Calculated properties

B12 Be5 (R3m, no. 160), (20-25) face; r2SCAN meta-GGA; surface energy γ: 1.58 J/m2
O7 Ru2 V1 (P2/c, no. 13); r²SCAN+rVV10; maximum local moment m_max: 0.90 Bohr magnetons; net magnetization: 0.00 T; Fermi-level spin polarization magnitude: 0.00 %; energy of the lowest non-ferromagnetic order relative to the ferromagnetic state: -57 meV per magnetic atom
As2 Sb1 Y3 (P-3m1, no. 164); r2SCAN meta-GGA; density: 5.66 g/cm3; E_coh per atom: 5.10 eV atom⁻¹; density of states at the Fermi energy: 0.11 per eV per atom
Ba2HfReN5 (P21/m); r2SCAN meta-GGA; magnetic moment: 0.00 μB per atom